Task: estimate the PET-MAD-S 1.6 (machine-learned potential) result for CuZn8 (I4/mmm).
Answer: elastic constant C44 11.56 GPa, isotropic Poisson ratio (VRH) 0.428, aggregate compressional wave velocity V_P 3.566 km/s, polycrystalline shear wave velocity 1.267 km/s and Debye temperature Θ_D from the average sound velocity 178.7 K

Task: estimate the DFT (PBEsol) result for Ba2RhPdGa (P4/nmm).
Answer: elastic constant C44 8.33 GPa, isotropic Poisson ratio (VRH) 0.306, aggregate compressional wave velocity V_P 2.956 km/s, polycrystalline shear wave velocity 1.561 km/s and Debye temperature Θ_D from the average sound velocity 170.1 K

Q: What does MACE-MPA-0 (machine-learned potential) give for Mn2FeCo (I4/mmm)?
A: The elastic constant C44 is 156.4 GPa, the isotropic Poisson ratio (VRH) is 0.147, the aggregate compressional wave velocity V_P is 5.194 km/s, the polycrystalline shear wave velocity is 3.340 km/s and the Debye temperature Θ_D from the average sound velocity is 491.9 K.

Task: estimate the SevenNet-0 (machine-learned potential) result for ordered Zr0.5Ti0.5VN2 (R-3m).
Answer: elastic constant C44 79.49 GPa and isotropic Poisson ratio (VRH) 0.376

Task: estimate the HSE06 hybrid DFT result for ordered Cs0.5K0.5O4Cl (R-3m).
Answer: elastic constant C44 8.58 GPa, isotropic Poisson ratio (VRH) 0.353, aggregate compressional wave velocity V_P 2.854 km/s, polycrystalline shear wave velocity 1.360 km/s and Debye temperature Θ_D from the average sound velocity 174.1 K

Task: estimate the DFT (PBEsol) result for Ga2GeTe (I-42d).
Answer: elastic constant C44 37.41 GPa, isotropic Poisson ratio (VRH) 0.262, aggregate compressional wave velocity V_P 4.157 km/s, polycrystalline shear wave velocity 2.360 km/s and Debye temperature Θ_D from the average sound velocity 262.1 K

Task: estimate the PET-OMAD-S (machine-learned potential) result for Ti4InGeN2 (P-6m2).
Answer: elastic constant C44 103.6 GPa, isotropic Poisson ratio (VRH) 0.251, aggregate compressional wave velocity V_P 6.463 km/s, polycrystalline shear wave velocity 3.725 km/s and Debye temperature Θ_D from the average sound velocity 520.7 K

Task: estimate the PET-OMat-S (machine-learned potential) result for Cu3Ru3Nb2 (P-3m1).
Answer: elastic constant C44 62.55 GPa, highest Gamma-point phonon wavenumber of the calculated cell 258.8 cm⁻¹, isotropic Poisson ratio (VRH) 0.329, aggregate compressional wave velocity V_P 5.379 km/s, polycrystalline shear wave velocity 2.716 km/s and Debye temperature Θ_D from the average sound velocity 372.3 K